Computed values

crystal, symmetry, method, result
SrCaAg2P2, P-3m1, DFT-r2SCAN, average on-site force constant of Sr 68 N/m; average on-site force constant of Ca 62 N/m; average on-site force constant of Ag 79 N/m; average on-site force constant of P 101 N/m
AgC3N2H6S, P-1, r²SCAN+rVV10, average on-site force constant of Ag 54 N/m; average on-site force constant of C 792 N/m; average on-site force constant of N 675 N/m; average on-site force constant of H 240 N/m; average on-site force constant of S 213 N/m
BaMnB2O5, P2_1/c, r²SCAN+U, average on-site force constant of Ba 104 N/m; average on-site force constant of Mn 163 N/m; average on-site force constant of B 619 N/m; average on-site force constant of O 331 N/m
copper cobalt gallium selenide (CuCo4GaSe8), F-43m, DFT-r2SCAN, average on-site force constant of Cu 70 N/m; average on-site force constant of Co 223 N/m; average on-site force constant of Ga 145 N/m; average on-site force constant of Se 170 N/m
SrSc(BO3)2, R-3, DFT-r2SCAN, average on-site force constant of Sr 72 N/m; average on-site force constant of Sc 137 N/m; average on-site force constant of B 533 N/m; average on-site force constant of O 274 N/m
ScO2 (scandium dioxide), C2/m, DFT-r2SCAN, average on-site force constant of Sc 261 N/m; average on-site force constant of O 229 N/m
CuGa3P2Se2, P-4m2, DFT-r2SCAN, average on-site force constant of Cu 70 N/m; average on-site force constant of Ga 161 N/m; average on-site force constant of P 200 N/m; average on-site force constant of Se 150 N/m
FePO4·2H2O, P2_1/c, r²SCAN+U, average on-site force constant of Fe 273 N/m; average on-site force constant of H 251 N/m; average on-site force constant of P 973 N/m; average on-site force constant of O 414 N/m